Relaxed structures from a DFT study of the ligand transfer F* + HI → I* + HF, which hands I to the added Zr atom (originally bonded to 6 F) on β-ZrF4(100) with one added ZrF4 unit

They can include metastable forms and reference structures, such as a clean host or a free molecule. Learned potentials proposed many of the starting structures, and made any amorphous part.

A slab (F132HIZr33), relaxed in r2SCAN+rVV10 with the first 54 atoms held:
167
Lattice="12.5928 0 0 3.1541 12.1914 0 0 0 30" pbc="T T F"
F 8.293 0.229 6.013
F 3.203 1.425 6
F 3.574 6.325 6.014
F 11.076 7.521 6
F 10.513 4.226 6.604
F 6.764 6.041 6.618
F 5.794 10.322 6.604
F 14.638 12.137 6.617
F 1.495 4.386 6.896
F 9.369 10.482 6.896
F 5.878 0.895 7.079
F 13.751 6.991 7.079
F 4.005 3.724 7.285
F 11.879 9.819 7.285
Zr 4.113 1.719 7.613
Zr 2.83 5.574 7.57
Zr 11.987 7.815 7.613
Zr 10.704 11.67 7.57
F 10.845 2.102 8.087
F 6.126 8.197 8.088
F 8.74 5.354 8.188
F 4.021 11.45 8.188
F 11.486 5.972 8.32
F 6.767 12.068 8.32
F 4.787 5.819 8.4
F 12.66 11.915 8.4
Zr 11.532 0.152 8.48
Zr 10.416 4.125 8.471
Zr 6.812 6.248 8.48
Zr 5.697 10.221 8.471
F 7.436 0.999 9.049
F 2.662 2.151 9
F 2.717 7.094 9.049
F 10.536 8.247 9.001
F 0.376 1.393 9.327
F 5.309 2.244 9.284
F 8.855 3.015 9.265
F 12.305 3.808 9.312
F 6.688 4.335 9.289
F 8.249 7.488 9.327
F 13.182 8.34 9.285
F 4.135 9.111 9.265
F 7.586 9.904 9.312
F 14.561 10.431 9.289
F 2.225 4.56 9.396
F 10.1 10.656 9.396
F 10.72 0.757 10.428
Zr 7.088 2.545 10.386
Zr 1.327 2.974 10.4
F 10.132 5.055 10.414
F 6.001 6.853 10.428
Zr 2.369 8.641 10.386
Zr 9.201 9.069 10.4
F 5.413 11.15 10.414
F 14.055 7.057 11.429
F 11.029 9.44 11.401
F 6.187 0.978 11.451
F 1.843 1.196 11.456
F 8.638 1.622 11.486
F 3.099 3.364 11.491
F 8.039 4.025 11.467
F 9.712 7.304 11.456
F 3.923 7.737 11.509
F 3.323 10.138 11.475
F 8.678 10.73 11.545
F 12.289 2.455 11.566
F 5.621 3.496 11.554
F 13.41 4.636 11.556
F 7.548 8.557 11.551
F 13.518 9.577 11.574
F 12.231 0.096 12.346
Zr 9.382 5.385 12.332
F 7.49 6.169 12.299
Zr 10.609 1.465 12.365
F 10.302 3.482 12.367
Zr 5.889 7.559 12.37
F 5.585 9.597 12.42
Zr 4.672 11.487 12.351
F 5.087 5.703 12.815
F 11.389 5.684 12.773
F 6.68 11.814 12.766
F 13.006 11.78 12.783
F 10.601 11.349 12.981
Zr 12.145 9.923 13.119
F 4.627 1.796 13.198
Zr 4.302 3.81 13.175
F 2.684 5.185 13.21
Zr 13.393 5.993 13.174
F 12.438 7.893 13.196
Zr 8.698 12.095 13.169
F 2.216 7.455 13.833
F 10.398 9.036 13.807
F 1.5 0.611 13.99
F 9.291 1.798 13.971
F 2.617 2.804 13.973
F 13.05 4.02 14.033
F 8.659 4.325 14.01
F 9.352 6.716 13.951
F 7.141 7.887 14.024
F 4.636 7.951 14.048
F 8.347 10.221 14.041
F 6.913 1.233 14.054
F 11.798 1.833 14.087
F 6.264 3.635 14.051
F 13.979 9.769 14.145
F 3.873 10.406 14.071
Zr 0.976 2.308 15.13
Zr 7.852 2.756 15.147
F 4.181 4.449 15.128
F 12.877 6.249 15.11
Zr 8.889 8.404 15.085
Zr 3.043 8.8 15.114
F 11.851 10.819 15.087
F 4.912 0.231 15.161
F 10.771 7.677 15.78
F 9.623 3.135 16.131
F 3.513 6.923 16.077
F 7.263 9.187 16.133
F 8.268 0.916 16.238
F 2.673 1.434 16.205
F 1.918 3.81 16.237
F 14.009 8.214 16.221
F 0.228 0.684 16.25
F 6.13 2.303 16.31
F 9.703 9.96 16.27
F 7.494 4.389 16.422
F 15.036 10.429 16.42
F 12.165 3.059 16.488
F 8.365 6.951 16.46
F 4.617 9.163 16.488
Zr 4.547 1.199 17.049
Zr 3.351 5.115 17.05
Zr 11.179 11.184 17.017
F 5.428 5.505 17.139
Zr 12.36 7.224 17.134
F 12.134 9.413 17.147
F 11.461 5.392 17.244
F 6.839 11.497 17.225
F 14.073 5.925 17.357
F 6.294 0.009 17.481
F 4.065 3.178 17.459
F 13.073 11.774 17.661
Zr 6.112 9.701 17.863
Zr 15.164 11.812 17.901
Zr 10.715 3.489 17.983
Zr 7.321 5.808 17.975
F 6.266 7.626 18.009
F 4.503 11.21 18.034
F 9.189 4.926 18.238
F 10.554 7.674 18.207
F 11.743 1.519 18.463
F 8.063 9.595 18.519
F 9.313 2.348 18.621
F 4.396 1.107 18.928
F 3.507 5.36 18.904
F 13.02 7.644 18.851
F 10.614 10.383 18.897
F 6.703 4.771 19.407
F 8.327 7.083 19.392
F 14.909 10.941 19.542
F 11.622 3.997 19.554
F 5.625 9.553 19.67
Zr 9.593 8.702 19.771
F 10.921 8.028 20.916
F 8.586 9.45 21.18
I 4.333 0.603 22.001
H 7.435 12.136 23.473
